Simulation summary

| crystal | space group | system | method | remark | result |
|---|---|---|---|---|---|
| B(CH₃)₃ + GeH₂ → CH₃B(CH₃)GeH₂CH₃ (insertion, gas phase) | - | - | ωB97M-V//ωB97X-D3(BJ) | - | Eckart tunneling correction factor for the highest transition state at 100 °C 1; Eckart tunneling correction factor for the highest transition state at 200 °C 1; Eckart tunneling correction factor for the highest transition state at 300 °C 1; Eckart tunneling correction factor for the highest transition state at 400 °C 1 |
| adsorbate-free wurtzite-type ZnO(10-10) | - | etch step SF4(g) → F (on 2 Zn) + SF3 (on 1 O) (SF4 breaking its S-F bond), in-plane cell area of 1.34 nm² | RPBE//r2SCAN+rVV10 | not checked against measurements; a barrierless path may exist; the path starts from an adduct; the saddle covers only a later part of the step | E_act (adsorbed reactants → TS) 0.05 eV; transition state energy E_TS referenced to the free reactants -0.43 eV |
| reaction Rh(hfac)(CO)2* → Rh(hfac)(CO)* + CO* on Rh(211) precovered with 1.1 hfac per nm² | - | 1.78 nm² cell, hfac: hexafluoroacetylacetonate | harmonic transition-state theory on r2SCAN+rVV10//rev-vdW-DF2 | the same calculation in rev-vdW-DF2 missed its lab check on clean surfaces' barriers; the slab's lower magnetic state isn't used; may be too fast, as any rise to the separated fragments isn't counted | log10 of the forward rate constant in s⁻¹ at 200 °C 11.8; log10 of the forward rate constant in s⁻¹ at 300 °C 12.0; log10 of the forward rate constant in s⁻¹ at 400 °C 12.2; log10 of the reactive uptake coefficient at 300 °C, excluding site blocking by the layer 0.0 |
| cubic indium(III) oxide | - | Mg at the In position neighboring Mg at the In position, charge -1, spin 1/2, on the In site with 6 O at a mean 2.18 Å and the In site with 6 O at a mean 2.19 Å, about C1 symmetry, nucleus: O with 3 In at 2.14 to 2.20 Å and 1 Mg at 2.18 Å, 2.8 Å from the atom with the most spin | HSE06 | this charge is never the stable one | isotropic part of the ¹⁷O hyperfine tensor -4.67 MHz; anisotropic ¹⁷O hyperfine coupling constant b (A∥ = a + 2b) -7.10 MHz; ¹⁷O quadrupolar coupling constant C_Q 3.75 MHz; asymmetry parameter of the electric-field-gradient (EFG) tensor 0.69; net spin within the atom's Voronoi cell 0.038 electrons; atomic s spin population ρ_s (PAW sphere) 0.001 electrons |
| amorphous GaZnO_x (Ga/Zn = 1/2) | - | O atom (bonded to 1 Ga and 2 Zn; to 2 Ga and 2 Zn without the defect; 3.95 Å from the defect) at interstitial H (charge +1; as a hydroxyl; nearest metals Zn at 2.4 Å, Zn at 2.5 Å, Zn at 2.6 Å, Zn at 3.2 Å and Zn at 3.2 Å) | LAK on r2SCAN geometries | such values missed their lab check; a learned potential made the glass | oxygen-17 quadrupolar coupling C_Q -2.93 MHz |
| clean cobalt (0001) surface | - | reaction SiH2Cl2 → SiH2Cl* + Cl* (dissociative adsorption), surface supercell of 0.84 nm² | r2SCAN+rVV10 | - | ΔZPE of reaction (separated reactants → product) -0.07 eV |
| gaseous Ru(allyl)(CO)2 | - | name: (allyl)dicarbonylruthenium | G0W0@ωB97X-D3(BJ)//ωB97X-D3(BJ) | not checked against measurements | vertical ionization energy from occupied level 1 (counted from the HOMO, degenerate levels as one) 8.5 eV; vertical ionization energy from occupied level 2 (counted from the HOMO, degenerate levels as one) 8.8 eV; vertical ionization energy from occupied level 3 (counted from the HOMO, degenerate levels as one) 8.9 eV; vertical ionization energy from occupied level 4 (counted from the HOMO, degenerate levels as one) 9.1 eV; vertical ionization energy from occupied level 5 (counted from the HOMO, degenerate levels as one) 9.1 eV; vertical ionization energy from occupied level 6 (counted from the HOMO, degenerate levels as one) 9.2 eV |
| germanium | Fd-3m | (111) cleavage, cleaved between layers 2.46 Å apart, reconstructed surface cell 4.02 × 6.96 Å | r2SCAN+rVV10 on r2SCAN geometries | not checked against measurements | ideal work of separation to form two relaxed surfaces in the most favorable configuration found with r2SCAN 2.53 J m-2 |
| Cu₃Al | Pmmn | C at a vacancy of Cu near Cu on Al's site, axes labelled so that a is shorter than b | r2SCAN | not checked against measurements | formation energy relative to that of interstitial C next to a vacancy of Al -0.28 eV |
| gaseous Ti(NH2)2(NMe2) | - | name: diamido(dimethylamido)titanium | G0W0@ωB97X-D3(BJ)//ωB97X-D3(BJ) | not checked against measurements | vertical ionization energy from occupied level 13 (counted from the HOMO, degenerate levels as one) 19.8 eV; vertical ionization energy from occupied level 14 (counted from the HOMO, degenerate levels as one) 22.8 eV; vertical ionization energy from occupied level 15 (counted from the HOMO, degenerate levels as one) 25.4 eV; vertical ionization energy from occupied level 16 (counted from the HOMO, degenerate levels as one) 27.1 eV |
| boron nitride | F-43m | Mg at the B position, charge 0, spin 1/2, about C3v symmetry, nucleus: B with 4 N at 1.50 to 1.59 Å, 3.23 Å from the atom with the most spin, mean of 6 alike | PBEsol on HSE06 geometries | - | ¹¹B Fermi contact term A_iso -1.42 MHz; A_dip(¹¹B) (A∥ = A_iso + 2A_dip) 0.26 MHz; net spin within the atom's Voronoi cell 0.000 electrons |
| hydroxylated monoclinic HfO₂(-111) slab carrying 2.3 bridging and 2.3 terminal OH groups per square nanometer | - | band of the bend of OH bonded to two Hf (the 5th highest in wavenumber of 5 such; one mode per cell) at the reacting site after the step O-H* + TiCl4 → O-TiCl3* + HCl, simulation cell of 1.3 nm² | PBEsol | not checked against measurements; the product may have lower forms | absolute IR intensity A per cell (E-field perpendicular to the surface) 0.2 km/mol |
| atomic fluorine incorporated interstitially just below the (100)-oriented Mo surface | - | least strongly bound atom of the F adlayer (10.1 nm⁻², 8 per cell), lowest-energy site at a depth of 2.15 to 4.3 Å, other adatoms remaining on the surface | BEEF-vdW on rescaled rev-vdW-DF2 geometries | the same calculation in rev-vdW-DF2 missed its lab check on pure metals | E_rel with respect to F_ads 5.57 eV |
| an In dangling bond (backed by two As and two O) with added OH near the interface of Al2O3 on In-terminated InAs(001) | - | 1.0 Å into the InAs from interface 1, the upper cation-terminated (001) face of InAs against Al2O3 | HISS | one site in one model; the site was built around H, so may be tight; a lower structure may be missing; the passivant also bonds to other atoms; not checked against measurements | binding energy (positive if bound) relative to a free OH radical, Fermi level at the VBM of InAs 1.65 eV; energy released on binding a free OH radical, Fermi level at the middle of the InAs band gap 1.92 eV; E_b(OH) relative to the isolated OH radical, E_b > 0 if bound, E_F = E_C of InAs 2.20 eV |
| splitting of chemisorbed CHCHNH into adsorbed CHCHN and a hydrogen adatom on Al-terminated Ni₂Al₃(10-11) | - | - | r2SCAN+rVV10//rev-vdW-DF2 | the same calculation in rev-vdW-DF2 missed its lab check | activation energy from the adsorbed reactant 1.76 eV |
| hydroxylated monoclinic ZrO2(-111), with 4.5 bridging OH per nm² | - | band of the antisymmetric Si-C stretch of CH3 bonded to Si (mixed with the rock of CH3 bonded to Si; 2 modes per cell) at the reacting site after the step O-H* + SiMe3(NMe2) → O-SiMe3* + HNMe2, 1.3 nm² cell | PBEsol | such values missed their lab check in r2SCAN+rVV10; the product may have lower forms | intensity-weighted average harmonic wavenumber 661 cm^-1 |
| SiH2(NEt2)2 adsorbed on bare TiN(111), ending in Ti | - | coverage 0.68 × 10¹⁴ cm⁻², molecular state | r2SCAN+rVV10 | the slab's magnetism is unchecked; the slab's magnetism is probably much exaggerated; at best metastable, as a reacted form is lower in r2SCAN+rVV10 | substrate deformation energy E_def,sub 0.08 eV; E(adsorbate in adsorbed geometry) − E(relaxed free adsorbate) 2.02 eV; interaction energy of the strained adsorbate and surface in the distortion/interaction analysis -5.60 eV; dispersion component of the adsorption energy from the nonlocal correlation functional -0.87 eV |
| aqueous reaction Hf(OSiH₃)₂(OH)-OSiH₃ + HCl (Hf–O cleavage, Hf silicate cluster model) | - | via initial addition of the incoming ligand to the metal, 1 M etchant as a preformed complex, 3 added explicit waters | ωB97M-V/C-PCM//B3LYP-D4 | this method missed its lab check; includes the metal's uptake of water; the metal may hold too few waters; forms with a further bridge, which can be much lower, were left out | G_rel of the reactant complex (RC) at 25 °C, with the infinitely separated reactants set to zero -101.5 kJ/mol; Gibbs energy of activation Δ‡G for TS1 measured from the isolated reactants (formation of the Hf-Cl bond, 25 °C) -66.5 kJ/mol; ΔG for forming the first intermediate, with the bond unbroken and a new non-water ligand on the metal, from the separate reactants at 25 °C -111.0 kJ/mol; G(TS2, 2 H transfers) − G(separated reactants) at 25 °C -64.8 kJ/mol; ΔG of the second intermediate vs. separated reactants (bond intact, new ligand other than H2O on the metal, 25 °C) -72.6 kJ/mol; ΔG(TS3, Hf–O cleavage) vs. separated reactants at 25 °C -50.8 kJ/mol |
| rhombohedral LAO | - | Asᵢ diffusion, path: the lowest for long-range travel, charge -1 | HSE06 | rough, as the host's stress is far from linear; depends on the cell's size; a rival form or path lies close; not checked against measurements | volume of migration, defined as +∂E_m/∂p 7.9 Å³; dE_m/dε for in-plane biaxial strain, (001) plane (ε > 0 in tension) -102 meV/%; lowest (signed) strain coefficient of the migration energy among orientations, under uniaxial tension along [100] -150 meV/%; max. dE_m/dε over orientations (uniaxial stress ∥ [100], tensile ε > 0) 42 meV/% |
| zinc-blende GaP | F-43m | Ta on Ga's site, charge 0, spin 1, about Td symmetry, nucleus: P with 4 Ga at 2.35 to 2.36 Å, 5.96 Å from the atom with the most spin, mean of 12 alike | PBEsol on HSE06 geometries | - | net spin within the atom's Voronoi cell 0.007 electrons |
| Si-doped polar orthorhombic Hf₀.₂₅Zr₀.₇₅O₂ (Pca2₁) with Si on 3.12% of cation sites | - | fully relaxed, single Zr₂₄Hf₇SiO₆₄ SQS | r2SCAN | not checked against measurements | mean high-frequency relative permittivity 4.91 |
| CH₃CH(CH₃)CH₃* → CH₃CH(CH₂)CH₃* + H* step on the (001) face of Al/Cu-terminated η2-CuAl, indexed with b < c < a | - | - | rev-vdW-DF2 | this method missed its lab check | activation energy from the adsorbed reactant 1.42 eV; E_TS − E(gas-phase reactant) 1.02 eV |
| LaF₃(0001) slab | - | reaction La(OH)* + F* + H2O(g) → La(OH)2* + HF(g) at a top La atom (originally bonded to 9 F), cell area 1.33 nm² | ωB97M-V//r2SCAN+rVV10 | not checked against measurements | reaction energy of ligand uptake 0.57 eV |
| decomposition CH₃CH(CH₃)NC(CH₃)NC(CH₃)CH₃* → CH₃CH(CH₃)NC(CH₃)N* + CH₃CCH₃* on θ-CuAl₂(101) with Al/Cu termination | - | - | harmonic transition-state theory on RPBE//rev-vdW-DF2 | - | log10 of the forward rate constant in s⁻¹ at 200 °C 5.2; log10 of the forward rate constant in s⁻¹ at 300 °C 6.8; log10 of the forward rate constant in s⁻¹ at 400 °C 7.8; log10 of the reverse reaction rate per site in s⁻¹ at unit coverages and 300 °C 1.7; log10 of the reactive uptake coefficient per gas-surface collision at T = 300 °C -10.6 |